First-principles data

formula; system; functional; remark; forward H/D kinetic isotope effect at 125 °C; forward H/D kinetic isotope effect at 400 °C; KIE (k_H/k_D) of the reverse reaction at 125 °C; KIE (k_H/k_D) of the reverse reaction at 400 °C
regular O atom near the interface of nitrided SiO2 on the polar faces of 4H-SiC; 0.6 Å into the amorphous SiO2 from interface 2, the C face, (000-1), of 4H-SiC against nitrided SiO2, total charge +1, reaction: H in a bond of the channel → H on the interface's O; r2SCAN + harmonic transition-state theory; "one path at one site in one model; only H's modes are counted; no tunnelling; not checked against measurements"; 2.4; 1.8; 3.4; 2.2
Si dangling bond with two Si and one O back bonds near the Si(001)/Al2O3 interface; 0.6 Å into the Si from interface 2, the lower (001) face of Si against Al2O3, total charge 0, reaction: Si-H → bare Si + H on a nearby anion; r2SCAN + harmonic transition-state theory; "one path at one site in one model; only H's modes are counted; no tunnelling; the same calculation in HSE06 missed its lab check"; 2.2; 1.7; 4.4; 2.5
regular Si–O bond, near-interface, SiO2 on Si0.75Ge0.25(001), strained to Si; 0.8 Å into the amorphous SiO2 from interface 1, total charge 0, reaction: Si-O + HF → Si-F + H-O; r2SCAN + harmonic transition-state theory; "one path at one site in one model; only H's modes are counted, with one too many at the saddle; no tunnelling; not checked against measurements"; 1.8; 1.4; 2.1; 1.5
regular Al-O bond near the interface of Al2O3 on As-terminated In0.5Ga0.5As(001); 1.7 Å into the amorphous Al2O3 from interface 1, the upper As-terminated (001) face of In0.5Ga0.5As against Al2O3, total charge 0, reaction: Al-O + H2 → Al-H + H-O; r2SCAN + harmonic transition-state theory; "one path at one site in one model; may include a change elsewhere in the stack; only H's modes are counted; no tunnelling; not checked against measurements"; 1.9; 1.9; 3.6; 2.3